Calculated properties

Ir$_{4}$AgGa$_{3}$ intermetallic (No. 123) | r²SCAN | reflectivity at 589 nm 48.23 % | real part of the complex refractive index at 589 nm 3.195 | 589 nm extinction coefficient 2.663 | real part of the complex refractive index at 193 nm 2.298 | 193 nm extinction coefficient 1.934
Ti$_{4}$FeRh intermetallic (No. 123) | r²SCAN | reflectivity at 589 nm 61.77 % | real part of the complex refractive index at 589 nm 3.992 | 589 nm extinction coefficient 4.105 | real part of the complex refractive index at 193 nm 0.861 | 193 nm extinction coefficient 2.466
Cu2SiP2 (I-42d) | PBEsol | reflectivity at 589 nm 48.41 % | real part of the complex refractive index at 589 nm 5.285 | 589 nm extinction coefficient 1.217 | real part of the complex refractive index at 193 nm 1.657 | 193 nm extinction coefficient 2.615
tungsten arsenide (WAs) (No. 62) | PBEsol | reflectivity at 589 nm 49.85 % | real part of the complex refractive index at 589 nm 3.402 | real part of the complex refractive index at 193 nm 2.403 | 193 nm extinction coefficient 2.754
FeGe2 (I4/mcm), +1.5% uniaxial strain along [001] | PBEsol | reflectivity at 589 nm 49.34 % | real part of the complex refractive index at 589 nm 3.963 | 589 nm extinction coefficient 2.580 | real part of the complex refractive index at 193 nm 1.195 | 193 nm extinction coefficient 3.085
TaTi$_{5}$SiC$_{3}$ (No. 156) | PBEsol | reflectivity at 589 nm 50.99 % | real part of the complex refractive index at 589 nm 3.182 | 589 nm extinction coefficient 2.912 | real part of the complex refractive index at 193 nm 1.577 | 193 nm extinction coefficient 2.375
Mg3Y3PtAuAl (P-6) | PBEsol | reflectivity at 589 nm 62.40 % | real part of the complex refractive index at 589 nm 2.200 | 589 nm extinction coefficient 3.628 | real part of the complex refractive index at 193 nm 1.056 | 193 nm extinction coefficient 1.944
zirconium sulfide (Zr$_{2}$S$_{3}$) (No. 12), uniaxially strained by -0.75% along [100] | r²SCAN | reflectivity at 589 nm 32.46 % | real part of the complex refractive index at 589 nm 1.405 | 589 nm extinction coefficient 1.593 | real part of the complex refractive index at 193 nm 2.276 | 193 nm extinction coefficient 1.705
AgZn$_{5}$ intermetallic (No. 65) | PBEsol | reflectivity at 589 nm 84.23 % | real part of the complex refractive index at 589 nm 1.322 | 589 nm extinction coefficient 5.306 | real part of the complex refractive index at 193 nm 0.485 | 193 nm extinction coefficient 1.803
ZrTi$_{3}$Co$_{2}$Pb$_{2}$ intermetallic (No. 6) | r²SCAN | reflectivity at 589 nm 52.77 % | real part of the complex refractive index at 589 nm 3.605 | real part of the complex refractive index at 193 nm 1.311 | 193 nm extinction coefficient 2.405
Hf4C2AsS (P-6m2) | PBEsol | reflectivity at 589 nm 41.93 % | real part of the complex refractive index at 589 nm 2.922 | 589 nm extinction coefficient 2.178 | real part of the complex refractive index at 193 nm 2.224 | 193 nm extinction coefficient 1.907
calcium gallium oxide (Ca$_{3}$Ga$_{2}$O$_{6}$) (No. 139), uniaxially strained by +2% along [100] | evGW0@r2SCAN | reflectivity at 589 nm 8.841 % | real part of the complex refractive index at 589 nm 1.846 | 589 nm extinction coefficient 0.000 | real part of the complex refractive index at 193 nm 2.141 | 193 nm extinction coefficient 0.185
h-Al$_{2}$Ti | revTPSS | reflectivity at 589 nm 56.33 % | real part of the complex refractive index at 589 nm 3.129 | 589 nm extinction coefficient 3.408 | real part of the complex refractive index at 193 nm 1.230 | 193 nm extinction coefficient 3.165
PdIn intermetallic (No. 62) | PBEsol | reflectivity at 589 nm 53.18 % | real part of the complex refractive index at 589 nm 2.006 | 589 nm extinction coefficient 2.847 | real part of the complex refractive index at 193 nm 1.371 | 193 nm extinction coefficient 1.927
MnIn12 (Im-3), at 1 GPa | r²SCAN | reflectivity at 589 nm 85.18 % | real part of the complex refractive index at 589 nm 1.566 | 589 nm extinction coefficient 5.973 | real part of the complex refractive index at 193 nm 0.216 | 193 nm extinction coefficient 1.895
scandium cobalt carbide (ScCoC$_{2}$) (No. 129) | SOGGA | reflectivity at 589 nm 52.59 % | real part of the complex refractive index at 589 nm 2.821 | 589 nm extinction coefficient 3.034 | real part of the complex refractive index at 193 nm 1.551 | 193 nm extinction coefficient 1.723